Computed values

SrRhAl₄Si₂ (space group P4/mmm)
functional: r²SCAN+SOC
density of states within about 0.4 eV of the Fermi energy: 0.221 states/eV per atom

Zr3NbBi (space group C2/m), (001) surface, 11.0 Å film
functional: SevenNet-0 (machine-learned potential)
surface energy σ: 0.6 J/m2

(010)-oriented RuPSe surface (space group P2₁/c), 5.9 Å film
functional: HSE06 hybrid DFT
calculated direct gap Eg,dir: 0.923 eV

(001)-oriented VW₂ surface (space group I4/mmm), 13.9 Å film
functional: r²SCAN+rVV10+SOC
surface energy σ: 4.8 J/m2

In₅Al₂PAs₆ (space group Imm2), Hᵢ (q = 0) defect, 28-atom cell, from the pure elements
functional: DFT (PBEsol)
E_f: 1.7 eV

Mg₂PdGa₃ (space group P6₃/mmc), Al(Ga) defect, 1 in 18
functional: DFT (PBEsol)
substitution energy E_sub: -0.1 eV

ordered In₀.₄Ga₀.₂Al₀.₄P₀.₆Sb₀.₄ (space group C2)
functional: HSE06 hybrid DFT
mixing energy relative to In₃Al₂P₃Sb₂ and Ga₃Al₂P₃Sb₂ in the Imm2 structure: 1.196 meV atom⁻¹

(100)-oriented CsSbF₄ surface (space group C2), 11.3 Å film
functional: mBEEF
calculated direct gap Eg,dir: 4.886 eV

B2 RuAl (space group Pm3̄m), Zr(Al) defect, 1 in 16
functional: vdW-DF3-opt2
density of states within about 0.4 eV of the Fermi energy: 0.774 states/eV per atom

Pb₄SnSTe₄ (space group Cm)
functional: DFT (PBEsol)
wavenumber of the lowest-lying optical phonon at the Brillouin zone centre (negative if imaginary): 22.45 cm^-1

(100)-oriented ordered AlP₀.₅As₀.₅ surface (space group Pca2₁), 3.4 Å film
functional: SCAN
ionization potential (IP): 6.0 eV

GaAl5P2As4 (space group P3m1), neutral Al vacancy (site 2 of 5), 48-atom cell
functional: r²SCANh
remark: doubtful: the moment doesn't fit the electron count, so bands are partly filled on this k-mesh
calculated max. energy gap near EF: 0.983 eV
calculated energy gap between occupied and unoccupied states: 0.000 eV
net μ_spin per cell: 1.499 Bohr magnetons
maximum local spin moment: 0.311 Bohr magnetons

Ag₂PdSnF₈ (space group P1̄)
functional: HSEsol
calculated direct gap Eg,dir: 2.753 eV

Ca₂ScPd₄Ge₃ (space group P4̄m2), Sb(Ge) defect (8-fold site), 16.7% Sb
functional: HSE06 hybrid DFT
density of states within about 0.4 eV of the Fermi energy: 0.387 states/eV per atom

(110)-oriented Zr₂AuAg surface (space group P4mm), 9.8 Å film
functional: optB88-vdW
remark: doubtful: it includes the strain energy of another functional's geometry
surface energy σ: 1.6 J/m2

ScNiSn (space group P-62m), (10-10) surface, 12.3 Å film
functional: r²SCAN+rVV10
surface energy σ: 1.8 J/m2

LaPt₃B (space group P4mm)
functional: HSEsol
stiffness matrix element C33: 280.1 GPa
stiffness matrix element C44: 59.55 GPa
Poisson's ratio νH in the Hill approximation: 0.337

CdSe (space group P4₂/mnm)
functional: r2SCAN meta-GGA
stiffness matrix element C11: 42.61 GPa
stiffness matrix element C12: 50.55 GPa
stiffness matrix element C13: 42.40 GPa
stiffness matrix element C33: 82.89 GPa
stiffness matrix element C44: 11.32 GPa

(100)-oriented Na₂PtS₂ surface (space group Immm), 10.6 Å film
functional: HSE06 hybrid DFT
calculated band gap Eg: 0.0 eV

SrCuBi (space group P6̄m2), Te(Bi) defect, 1 in 8
functional: SG4
substitution energy E_sub: -0.9 eV

SnZrO₃ (space group R3̄), 2D form, 3 layers
functional: r²SCAN+rVV10
ionization potential (IP): 5.1 eV

Au₂InSn, (100)-cut slab, about 8 Å thick ({11-20} on the underlying hexagonal axes), with Bi for the outermost In
functional: HSE06 hybrid DFT
density of states within about 0.2 eV of the Fermi energy: 0.325 states/eV per atom

C₃NH₅Br, 2D form
functional: PBEsol+D3
conduction band minimum below the vacuum level: 3.1 eV

ordered GeS₀.₅Se₀.₅, 2D form
functional: DFT (PBEsol)
unit cell dimension a: 4.030 Å
b: 7.691 Å
thickness between the outermost atoms: 2.659 Å

(110)-oriented La₄YCu₅ surface (space group P4/mmm), 7.5 Å film
functional: BLYP
remark: doubtful: it includes the strain energy of another functional's geometry
surface energy σ: 0.7 J/m2

Sc8BiSb3S4 (space group Fmm2)
functional: PET-OMAD-S (machine-learned potential)
bulk modulus B: 75 GPa

AuSnInSe₃ (space group Cmcm)
functional: GAM
remark: doubtful: it includes the strain energy of another functional's geometry
ΔHf: -0.2 eV atom⁻¹

(100)-oriented Sb₅Se₅S₂ surface (space group C2/m), 13.1 Å film
functional: DFT-LDA
remark: doubtful: it includes the strain energy of another functional's geometry
surface energy σ: 0.4 J/m2

TiS₂ (space group C2/m), 2D form, 4 layers
functional: rVV10
density of states within about 0.2 eV of the Fermi energy: 0.126 states/eV per atom

(101̄1)-oriented Y₂Hf₂Ir₃ surface (space group R3̄m), 11.7 Å film
functional: DFT-LDA
density of states within about 0.2 eV of the Fermi energy: 0.581 states/eV per atom

Ge₃Si₈C (space group Cm), Va(Ge) (q = 0) defect (next to 1 C), 36-atom cell, from the pure elements
functional: PET-MAD-S 1.6 (machine-learned potential)
E_f: 1.2 eV

Cr2Rh3Pt4 (space group C2/m)
functional: DFT (PBEsol)
remark: not the ground state
density of states within about 0.2 eV of the Fermi energy: 1.207 states/eV per atom
electron spin polarization in an energy window around EF: 14.13 %
maximum local spin moment: 1.785 Bohr magnetons